Computed values

formula  symmetry  functional  remark  energy of formation [eV/atom]
Ti3Fe2Pd  P4/mmm  rSCAN  -  -0.32
Au₂SiSe₃  Cmc2₁, #36  SCAN  doubtful: it includes the strain energy of another functional's geometry  -0.23
CsNa2BiSe4  I-42m  r2SCAN meta-GGA  -  -0.85
MnFe₆Ga₆  Immm, #71  PET-OMat-S (machine-learned potential)  -  -0.15
Ag₁₂InSn₂  I4/m, #87  DFT (PBEsol)  -  -0.04
ordered Cs₀.₅Rb₁.₅PBr₅  Pmm2, #25  HSE06 hybrid DFT  -  -1.17
ScBi₂Se₄  R-3m, #166  r2SCAN+rVV10  -  -0.82
Ni₃AuSn₂  P3m1, #156  mBEEF  doubtful: it includes the strain energy of another functional's geometry  -0.18
C12H16Cl2AuN4O2  P-1  HSE06+D3(BJ)  doubtful: a missing or small moment may come from starting with too little spin, or none  -0.16
FeCoPd4Mn10  C2/m  DFT (PBEsol)  doubtful  0.11
In₃Al₄P₄Sb₃  R3m, #160  DFT-LDA  doubtful: it includes the strain energy of another functional's geometry  -0.20
Na4Y2ScInSe8  C2/m  r2SCAN meta-GGA  -  -1.70
ordered Hf₀.₅Zr₀.₂₅Ti₀.₂₅Si  Pm, #6  SevenNet-0 (machine-learned potential)  -  -0.85
Sr2TiBiS6  R-3  OFR2  doubtful: it includes the strain energy of another functional's geometry  -1.33
BaMoAsO6  P-31c  OFR2  doubtful: it includes the strain energy of another functional's geometry  -2.06
La2Au6Tl  P-3m1  r2SCAN meta-GGA  -  -0.62
Pt₂Ni₃CoAl₆  Amm2, #38  PET-OMat-S (machine-learned potential)  -  -0.73
ZrSnPtSe₆  P3m1, #156  r2SCAN-L  doubtful: it includes the strain energy of another functional's geometry  -0.76
C18H16Se2  P21/c  DFT-LDA  doubtful: it includes the strain energy of another functional's geometry  -0.04
Co₂Ag₂Cu₃  I4mm, #107  SOGGA  doubtful: it includes the strain energy of another functional's geometry  0.26
Ti₇FeN₂  Fm-3m, #225  r2SCAN meta-GGA  not the ground state  -0.82
ordered PbSe₀.₅Te₀.₅  Imma, #74  HSE06 hybrid DFT  -  -0.52
Hf₂ReRh  P4/mmm, #123  DFT (PBEsol)  -  -0.71
Zn₅HgSSe₅  R3, #146  PET-MAD-S 1.6 (machine-learned potential)  -  -0.77